| Crystal | Space group | System | Theory | Near-Fermi-level density of states (DOS, window half-width ≈ 0.2 eV) [states/eV per atom] |
|---|---|---|---|---|
| Ta4MoCr | P4/mmm | - | r²SCAN+rVV10 | 1.001 |
| CoCuSn6 | R-3 | (10-10) surface, film thickness 5.3 Å | HSE06 | 0.421 |